DFT results

Mg2La4IrRh5Ga8 [Fmm2] by r²SCAN -> V/N 19.6 Å³/atom
RhCu3Ga3 [P63/m, hexagonal] by r²SCAN -> V/N 13.1 Å³/atom